DFT results

Compound	System	Theory	Remark	Result
bare CoSi₂(111) slab whose topmost trilayer is Si–Co–Si	surface Co atom (bonded to 7 Si, and to Ti of the adsorbate; 0.6 Å below the adsorbate-free surface's top heavy atom) beside intact adsorbed Ti(NMe2)4, adsorbate coverage of 0.91 per nm²	r²SCAN on r²SCAN+rVV10 geometries	-	ground-state q_Bader(Co) -1.17 e; Bader atomic charge q(Co) in the core-hole final state, hole charge counted -0.87 e
pristine cobalt (0001) substrate	surface Co atom (bonded to H and 9 Co; level with the adsorbate-free surface's top heavy atom; one of 2 alike) beside reacted Si2H6 (split into H4Si2 (on Co) and 2 × H (on Co)), adsorbate coverage of 1.19 per nm²	r²SCAN on r²SCAN+rVV10 geometries	other products may be lower	ground-state q_Bader(Co) 0.08 e; Bader atomic charge q(Co) in the core-hole final state, hole charge counted -0.05 e; ground-state spin moment on the cobalt atom 1.87 μB; m_spin at the Co site (core hole present) 0.50 μB